Simulation summary

- solid Gd(C5H4SiMe3)3 (C5H4SiMe3 has SMILES C[Si](C)(C)c1cc[cH-]c1), molecular solid, Pbca (No. 61), 8 formula units per unit cell: r2SCAN-D4//rev-vdW-DF2 (remark: the same calculation in rev-vdW-DF2 missed its lab check on differences between like compounds) electronic energy change on sublimation (no vibrational terms) 133.1 kJ/mol, enthalpy of sublimation at 298 K, estimated as the static sublimation energy minus 2RT 128.2 kJ/mol, static sublimation energy (D4 dispersion term only) 97.1 kJ/mol
- TiB2 (space group P6/mmm), K migration by the vacancy mechanism, on Ti's site, paired with a vacancy of Ti: PBEsol on r2SCAN geometries (remark: the same calculation in r2SCAN missed its lab check; may not be converged with the cell's size) Q at fixed vacancy concentration 5.42 eV
- monoclinic hafnia, S(O)–V(O), at O sites with 3 Hf neighbors (average 2.08 Å) and 3 Hf neighbors (average 2.08 Å), spin moment 0 μB in the 0 charge state and 1 μB in the -1 charge state, with the 0 charge state in a metastable structure: hybrid DFT (HSE06) (remark: one charge is never the lowest (negative U); the host also self-traps holes; such values missed their lab check) free-to-bound emission linewidth at 0 K (hole capture in charge state -1) 0.46 eV
- wurtzite beryllia (space group P6₃mc, hexagonal), interstitial chromium diffusion, path: the lowest for long-range travel, charge 0: hybrid DFT (HSE06) (remark: the supercell may bias an open shell's anisotropy; not checked against measurements) lowest principal value of the migration dipole tensor, P_saddle − ⟨P_ground⟩ with the ground state averaged over its orientations (positive when it dilates the lattice) -14.1 eV, middle eigenvalue of ΔP = P_saddle − ⟨P_ground state⟩, with ⟨ ⟩ the average over orientations (positive for lattice expansion) -0.4 eV, ΔP_max, largest principal elastic dipole of the transition state after subtracting the orientation-averaged ground-state dipole (positive for dilatation of the crystal) 21.4 eV
- monoclinic zirconium dioxide, La(Zr)–V(O), charge 0, spin 1/2, on the O site with 3 Zr at a mean 2.09 Å, about C1 symmetry, nucleus: O with 3 Zr at 2.09 to 2.16 Å and 1 La at 3.13 Å, 4.63 Å from the atom with the most spin: hybrid DFT (HSE06) smallest-magnitude principal value of the ¹⁷O hyperfine tensor -3.62 MHz, principal component of A(¹⁷O) with the second-largest magnitude -3.67 MHz, ¹⁷O A-tensor eigenvalue of largest magnitude -9.92 MHz, core-polarization contribution to the ¹⁷O isotropic hyperfine coupling constant 1.28 MHz
- fluorinated α-Al₂O₃ (0001) surface with an F coverage of 10.2 nm⁻², ligand transfer F* + B(CH3)3 → CH3* + BF(CH3)2, which hands CH3 to a top Al atom (originally bonded to 2 O and 2 F), A = 1.37 nm² per surface cell: ωB97M-V//r2SCAN+rVV10 (remark: r2SCAN+rVV10 missed its lab check on barriers; a more strongly bound state lies off this path; the starting site has a lower form) highest overall barrier between any state and a later state, with the desorption step counted 0.44 eV
- polar orthorhombic HfO₂ (space group 29) with cation-site Nd at 6.25% and compensating O vacancies on 1.56% of the O sublattice, -2% biaxially strained (001) film, disorder represented by a single Hf₃₀Nd₂O₆₃ SQS, concerted polarization flip, polar and spacer layers exchanging roles: HSE06 on r2SCAN+rVV10 geometries (remark: 4f levels left out) calculated energy gap (at the transition state) 5.25 eV
- hydroxylated α-cristobalite SiO₂(101) (single silanols, 4.9 OH/nm²), reaction O-H* + Ge2H6 → O-GeH3* + GeH4 (first ligand exchange; GeH3 = germyl), lateral cell size 1.63 nm²: HSE06-D3(BJ)//r2SCAN+rVV10 (remark: r2SCAN+rVV10 missed its lab check on barriers) activation energy from the adsorbed state 1.95 eV, ΔE‡ relative to separated reactants 1.50 eV, back-reaction barrier from the surface-bound products 1.79 eV, overall barrier height including desorption, max(E_j − E_i) over all states i and later states j 1.95 eV
- rutile titania (space group P4₂/mnm, tetragonal), point defect Os(Ti), spin-polarized, total moment 1 μB at charge state +3 and 2 μB at charge state +2: HISS (remark: depends on the cell's size; from an extrapolated curve; such barriers missed their lab check, and real ones can be far lower) classical barrier to electron trapping by the defect in charge state +3, from configuration-coordinate curves 1.55 eV
- amorphous Zn₂SiO₄ network, reaction Zn-O + H2 → Zn-H + H-O of one molecule with one Zn-O bond, attack at Zn in 5-fold O coordination, breaking a typical 2.07 Å bond to O, which has 1 Si and 3 Zn nearest neighbors and bond angles of 96°, 117° and 121° with that bond: r2SCAN+rVV10 (remark: a learned potential made the glass; other bonds change too; reducing the cations instead may be far more favourable) ZPE-corrected minus uncorrected reaction energy (both measured from the free gas and the empty glass) 0.23 eV
- unmodified copper (110), ordered monolayer of the amine C8H19N (R-NH2 → RNH2*, R = octyl): rev-vdW-DF2 (remark: not checked against measurements; a thicker slab binds a little more weakly; a small difference, which magnifies errors) incremental reaction energy per added molecule (3.72 → 4.46 nm⁻², negative if exothermic) -0.8 eV, incremental reaction energy per added molecule (4.46 → 5.58 nm⁻², negative if exothermic) -1.1 eV
- 4H-silicon carbide, Ge(Si)–V(C), hexagonal (h) Si site and quasicubic (k) C site, spin moment 0 μB (q = 0) and 1 μB (q = -1), metastable at q = -1: HISS + one-dimensional multiphonon theory with HSE06 coupling (remark: from an extrapolated curve; such values missed their lab check badly, and real capture can be far faster) direct non-radiative multiphonon capture cross-section for electrons at 300 K, defect initially in charge state 0 3.5e-16 cm²
- initially bare tetragonal SrTiO3(001), TiO2-ended, after replacing 5.0 O per nm² by 2 Cl each, reaction O(surface) + Cl2(g) → 2 Cl(surface) + 1/2 O2(g), 1.21 nm² cell: HSE06//r2SCAN+rVV10 (remark: not checked against measurements; a rebuilt layer, which a real surface needn't reach) cumulative average reaction energy up to this coverage, starting from zero -0.76 eV
- cubic zinc-blende GaN with 4.17% of the cations substituted by Li and 8.33% by Si, no applied stress, one SQS realization with cell contents Ga₄₂Si₄Li₂N₄₈: DFT (r2SCAN) (remark: not checked against measurements) lattice constant a 4.472 Å
- aqueous HF₂⁻ scission of the Si-O bond of Si(OH)₂-O within the cyclic cluster Si(OH)₂O(SiH₂O)₄, a SiO₂ model, 3 additional explicit water molecules, 1 M etchant, associative mechanism: r2SCAN-D4/SMD//B3LYP-D4 (remark: this method missed its lab check; the change with temperature is unreliable; rough, as its top isn't a saddle) log₁₀(k_TST/s⁻¹) per bond (80 °C, [etchant] = 1 M) 6.2
- bilayer of H-WSeTe (Te-W-Se from the bottom) on H-WSeTe (Se-W-Te from the bottom) in AbA CbC stacking, site order: bottom to top, uppercase = anion: rev-vdW-DF2 (remark: not checked against measurements) VBM relative to the vacuum level above -5.506 eV, E_CBM − E_vac (top side) -4.221 eV
- zinc-blende GeSi, point defect Cd(Si), ordered model, q = -2: DFT (r2SCAN) off-center displacement of Cd 0.00 Å
- a-In–Ga–Zn–O with cation ratio In:Ga:Zn = 5:1:6, O atom (bonded to 4 Zn; 3.93 Å from the defect) at interstitial H (charge -1; as H on metal; nearest metals In at 1.8 Å, Ga at 2.2 Å, Zn at 2.6 Å, Zn at 2.7 Å and Ga at 2.9 Å): DFT (r2SCAN) (remark: such values missed their lab check; a learned potential made the glass; usually not the lowest form at this charge) ¹⁷O C_Q 2.62 MHz, quadrupole asymmetry parameter η 0.25
- ZrSiO4 (space group I41/amd), vacancy of Si, charge 0, spin 1, about C1 symmetry, nucleus: O with 1 O at 1.20 Å and 2 Zr at 2.46 to 2.68 Å, 1.2 Å from the atom with the most spin: r2SCAN on HSE06 geometries (remark: a lower, rearranged state exists; the state is in doubt; in a test radical the isotropic part was over 25% off the all-electron value) ¹⁷O isotropic hyperfine coupling constant -46.6 MHz, uniaxial hyperfine constant b of the oxygen-17 nucleus (A∥ = a + 2b) 36.8 MHz
- H transfer to the surface (SiH₂Cl₂* → SiHCl₂* + H*) on the Si-terminated (112) slab of tetragonal WSi₂ with a preadsorbed W layer of 18.5 atoms nm⁻², lateral cell area: 1.24 nm²: harmonic transition-state theory on RPBE//rev-vdW-DF2 (remark: the surface itself rearranges; an adsorbed state may be short-lived; it may split as it lands; the layer is metastable; only an estimate, as no saddle converged; may be too fast, as any rise to the separated fragments isn't counted; a reactant or product has no intact minimum; further bonds break past the saddle) log10 k_f(200 °C) in s⁻¹ 12.7, log10 k_f(300 °C) in s⁻¹ 12.9, log10 k_f(400 °C) in s⁻¹ 13.0
- rutile germania (space group P4₂/mnm, tetragonal), point defect Rh(Ge), charge 0, spin 1/2, about D2h symmetry: r2SCAN on HSE06 geometries net unpaired spin on all germanium atoms combined -0.01 electrons, net unpaired spin on all oxygen atoms combined 0.39 electrons, net unpaired spin on all rhodium atoms combined 0.62 electrons
- gaseous Mo((CH3)3CN)2(CH3NCH2)(N(CH3)2): ωB97X-D3(BJ) dipole moment 0.85 D
- amorphous In-Ga oxide (In:Ga = 3:1), In atom (bonded to 6 O; 3.01 Å from the defect) at an O vacancy holding two H (charge +2; as one H on metal and a hydroxyl; the missing O was bonded to 2 In and 2 Ga; nearest metals Ga at 1.8 Å, In at 2.4 Å, Ga at 2.4 Å, In at 2.4 Å and Ga at 3.4 Å): HSE06 on r2SCAN geometries (remark: such values missed their lab check, which had only other elements; a learned potential made the glass; the sign means little, as η is near 1) ¹¹⁵In quadrupolar coupling constant C_Q 358 MHz
- NH₂/NH-terminated β-Si₃N₄(0001) (6.0 and 6.0 nm⁻², respectively), etch step (*N)SiF3 + HF(g) + HF(g) → *NH + HF(g) + SiF4(g) (HF breaking the last Si-N back bond, with a second HF as the proton's relay; once the site has reacted with 2 HF; the site also has a dative bond), A = 1.50 nm² per surface cell: r2SCAN+rVV10 (remark: a proton is already shared or passed in the adsorbed state; other bonds change too; the reference surface relaxed to a lower form) ΔZPE for co-adsorbing both reactant molecules prior to reaction 0.17 eV